When CoF6Pd [R-3, no. 148] (at T = 300 K) is calculated with r2SCAN+U, the frequency below which heat is carried (50%) is 67 cm-1 and the frequency below which heat is carried (90%) is 144 cm-1.
When BiPSr3 [Pnma, no. 62] (at T = 600 K) is calculated with r2SCAN+rVV10, the frequency below which heat is carried (50%) is 35 cm-1 and the frequency below which heat is carried (90%) is 151 cm-1.
We ran r2SCAN on BBaNaO3 [C2/m, no. 12] (at T = 300 K) and found that its frequency below which heat is carried (50%) is 56 cm-1 and its frequency below which heat is carried (90%) is 228 cm-1.
We ran r2SCAN on Al3O7P [R3m, no. 160] (at T = 300 K) and found that its frequency below which heat is carried (50%) is 103 cm-1 and its frequency below which heat is carried (90%) is 296 cm-1.
When HfO6ScTa [P4_2nm, no. 102] (at T = 600 K) is calculated with r2SCAN, the frequency below which heat is carried (50%) is 70 cm-1 and the frequency below which heat is carried (90%) is 216 cm-1.
When LuO9Ta3 [Pnma, no. 62] (at T = 300 K) is calculated with r2SCAN, the frequency below which heat is carried (50%) is 63 cm-1 and the frequency below which heat is carried (90%) is 189 cm-1.
We ran r2SCAN on indium orthotantalate [C2/m, no. 12] (at T = 300 K) and found that its frequency below which heat is carried (50%) is 55 cm-1 and its frequency below which heat is carried (90%) is 212 cm-1.
When AgSe3TlU [Cmcm, no. 63] (at T = 300 K) is calculated with r2SCAN+rVV10, the frequency below which heat is carried (50%) is 47 cm-1 and the frequency below which heat is carried (90%) is 118 cm-1.
When double perovskite Ba2CaO6Te (at T = 600 K) is calculated with r2SCAN, the frequency below which heat is carried (50%) is 75 cm-1 and the frequency below which heat is carried (90%) is 281 cm-1.
We ran r2SCAN+U on double perovskite Ca2CoO6W (at T = 600 K) and found that its frequency below which heat is carried (50%) is 71 cm-1 and its frequency below which heat is carried (90%) is 264 cm-1.
When Ca3Lu4O9 [R3] (at 300 K) is calculated with r2SCAN, the frequency below which heat is carried (50%) is 52 cm-1 and the frequency below which heat is carried (90%) is 101 cm-1.
We ran r2SCAN+U on B4Ho2NiO10 [P2_1/c, no. 14] (at T = 600 K) and found that its frequency below which heat is carried (50%) is 66 cm-1 and its frequency below which heat is carried (90%) is 509 cm-1.